First-principles data

silver gold selenide AgAuSe in #70; r2SCAN+rVV10; formation energy: 0.0 eV/atom